Compound, Symmetry, Functional, Result
Zn5Fe4, I4/mmm, r2SCAN, Fe 3d orbital occupancy per atom 6.8; normalized first moment of the occupied Fe 3d projected density of states about E_F -2.69 eV; Zn 3d orbital occupancy per atom 10; normalized first moment of the occupied Zn 3d projected density of states about E_F -7.77 eV
Ba4Mn3HfO12, R-3m, r2SCAN+U, Ba 5p orbital occupancy per atom 5.9; occupied Ba 5p band centre relative to the VBM -10.45 eV; Mn 3d orbital occupancy per atom 4.8; occupied Mn 3d band centre relative to the VBM -3.62 eV; Hf 5d orbital occupancy per atom 1.9; occupied Hf 5d band centre relative to the VBM -3.01 eV